Simulation summary

When triclinic Sn3WO6 in P-1 (treated as non-magnetic) is calculated with DFT (r2SCAN), the formation energy is -1.65 eV atom⁻¹.
When tetragonal Zr2Zn in I4/mmm is calculated with vdW-DF-cx, the formation energy is -0.18 eV atom⁻¹.
We ran r2SCANh on monoclinic Ba7W4O19 in C2/m and found that its formation energy is -2.93 eV atom⁻¹.
We ran DFT (r2SCAN) on hexagonal KNb6Se8 in P-6 and found that its formation energy is -1.09 eV atom⁻¹.
When rhombohedral CaMg3(CO3)4 in R-3 is calculated with DFT (r2SCAN), the formation energy is -2.27 eV atom⁻¹. When CaMg3(CO3)4 (huntite, R32) is measured, the formation enthalpy is -4548 kJ/mol (298 K).
We ran DFT (r2SCAN) on CoMnO3 in R-3 and found that its formation energy is -1.74 eV atom⁻¹.
When orthorhombic Ca2SiSe4 in Pnma is calculated with DFT (r2SCAN), the formation energy is -1.55 eV atom⁻¹.
When tetragonal CrNi12Si3 in P4/mmm is calculated with DFT (r2SCAN), the formation energy is -0.31 eV atom⁻¹.